Calculated properties

DFT-LDA run on TaTeSe, 2D sheet finished: density of states within about 0.2 eV of the Fermi energy = 0.946 states/eV per atom